{"formula": "Ir4Ca2Ge3Si", "sg": "P-4m2", "xc": "DFT (r2SCAN)", "Ir 5d orbital occupancy per atom": 8.2, "band center ε_5d − EF of occupied Ir states [eV]": -3.15, "Ge 4s orbital occupancy per atom": 1.5, "band center ε_4s − EF of occupied Ge states [eV]": -9.65, "Ge 4p orbital occupancy per atom": 3.0, "band center ε_4p − EF of occupied Ge states [eV]": -4.21}
{"formula": "AlNSCl3", "sg": "P21/c", "xc": "r²SCAN+rVV10", "Al 3p orbital occupancy per atom": 0.9, "occupied Al 3p band center relative to the valence band maximum [eV]": -2.63, "N 2p orbital occupancy per atom": 3.7, "occupied N 2p band center relative to the valence band maximum [eV]": -4.48, "S 3p orbital occupancy per atom": 3.0, "occupied S 3p band center relative to the valence band maximum [eV]": -3.78}
{"formula": "TlHgPS4", "sg": "P21/m", "xc": "r²SCAN+rVV10", "Tl 6s orbital occupancy per atom": 1.9, "occupied Tl 6s band center relative to the valence band maximum [eV]": -3.95, "Tl 6p orbital occupancy per atom": 0.9, "Hg 5d orbital occupancy per atom": 9.9, "occupied Hg 5d band center relative to the valence band maximum [eV]": -6.25, "P 3p orbital occupancy per atom": 2.8}
{"formula": "AlCu6Li", "sg": "P-6m2", "xc": "DFT (r2SCAN)", "Cu 3d orbital occupancy per atom": 9.8, "band center ε_3d − EF of occupied Cu states [eV]": -3.23, "Al 3p orbital occupancy per atom": 3.0, "band center ε_3p − EF of occupied Al states [eV]": -3.88}
{"formula": "IrPdZnGa", "sg": "F-43m", "xc": "DFT (r2SCAN)", "Ga 4s orbital occupancy per atom": 1.2, "band center ε_4s − EF of occupied Ga states [eV]": -7.97, "Ga 4p orbital occupancy per atom": 2.5, "band center ε_4p − EF of occupied Ga states [eV]": -4.71}
{"formula": "AlInMo4C2", "sg": "P-6m2", "xc": "DFT (r2SCAN)", "Al 3p orbital occupancy per atom": 2.1, "band center ε_3p − EF of occupied Al states [eV]": -3.62, "C 2p orbital occupancy per atom": 3.1, "band center ε_2p − EF of occupied C states [eV]": -5.73}
{"formula": "SrMnC2O6", "sg": "R-3", "xc": "r²SCAN+U", "Mn 3d orbital occupancy per atom": 5.2, "occupied Mn 3d band center relative to the valence band maximum [eV]": -1.94, "C 2p orbital occupancy per atom": 1.4, "occupied C 2p band center relative to the valence band maximum [eV]": -6.89, "O 2p orbital occupancy per atom": 4.9, "occupied O 2p band center relative to the valence band maximum [eV]": -4.05}
{"formula": "Sn3PbSe4", "sg": "Cmmm", "xc": "r²SCAN+rVV10", "Se 4p orbital occupancy per atom": 4.5, "band center ε_4p − EF of occupied Se states [eV]": -3.46}
{"formula": "GaAg3Br2F6", "sg": "C2/m", "xc": "DFT (r2SCAN)", "Ag 4d orbital occupancy per atom": 9.6, "band center ε_4d − EF of occupied Ag states [eV]": -2.53, "Ga 4s orbital occupancy per atom": 0.4, "band center ε_4s − EF of occupied Ga states [eV]": -6.44, "Ga 4p orbital occupancy per atom": 0.5, "band center ε_4p − EF of occupied Ga states [eV]": -4.43}
{"formula": "Zr4AcLa3O14", "sg": "R-3m", "xc": "DFT (r2SCAN)", "La 5d orbital occupancy per atom": 1.1, "occupied La 5d band center relative to the valence band maximum [eV]": -2.24, "La 4f orbital occupancy per atom": 0.2, "occupied La 4f band center relative to the valence band maximum [eV]": -1.24, "Ac 6d orbital occupancy per atom": 1.0, "occupied Ac 6d band center relative to the valence band maximum [eV]": -2.27}
{"formula": "SnCuYTeSe2", "sg": "Cmcm", "xc": "r²SCAN+rVV10", "Te 5s orbital occupancy per atom": 1.7, "occupied Te 5s band center relative to the valence band maximum [eV]": -11.33, "Te 5p orbital occupancy per atom": 4.6, "occupied Te 5p band center relative to the valence band maximum [eV]": -2.76, "Se 4p orbital occupancy per atom": 4.7, "occupied Se 4p band center relative to the valence band maximum [eV]": -3.09}
{"formula": "K2VO8P2", "sg": "P4bm", "xc": "r²SCAN+U", "K 3p orbital occupancy per atom": 6.0, "occupied K 3p band center relative to the valence band maximum [eV]": -12.24, "V 3d orbital occupancy per atom": 3.0, "occupied V 3d band center relative to the valence band maximum [eV]": -3.41, "P 3p orbital occupancy per atom": 1.1, "occupied P 3p band center relative to the valence band maximum [eV]": -6.44}
{"formula": "Sr2BaF", "sg": "Fd-3m", "xc": "r²SCAN+rVV10", "Ba 5p orbital occupancy per atom": 6.0, "band center ε_5p − EF of occupied Ba states [eV]": -14.65, "F 2p orbital occupancy per atom": 5.8, "band center ε_2p − EF of occupied F states [eV]": -8.01}
{"formula": "PdIr4Ti5", "sg": "P4/mmm", "xc": "DFT (r2SCAN)", "Ti 3d orbital occupancy per atom": 2.8, "band center ε_3d − EF of occupied Ti states [eV]": -2.64, "Ir 5d orbital occupancy per atom": 8.0, "band center ε_5d − EF of occupied Ir states [eV]": -3.66, "Pd 4d orbital occupancy per atom": 9.3, "band center ε_4d − EF of occupied Pd states [eV]": -3.80}
{"formula": "ZnKAs", "sg": "P-6m2", "xc": "r²SCAN+rVV10", "K 3p orbital occupancy per atom": 6.0, "occupied K 3p band center relative to the valence band maximum [eV]": -14.55, "Zn 3d orbital occupancy per atom": 10, "occupied Zn 3d band center relative to the valence band maximum [eV]": -7.17, "As 4s orbital occupancy per atom": 1.8, "occupied As 4s band center relative to the valence band maximum [eV]": -10.52}
{"formula": "Al3Cr2Mo4C3", "sg": "C2/c", "xc": "DFT (r2SCAN)", "Mo 4d orbital occupancy per atom": 5.2, "band center ε_4d − EF of occupied Mo states [eV]": -3.55, "Cr 3d orbital occupancy per atom": 5.1, "band center ε_3d − EF of occupied Cr states [eV]": -2.42, "Al 3p orbital occupancy per atom": 2.2, "band center ε_3p − EF of occupied Al states [eV]": -3.69}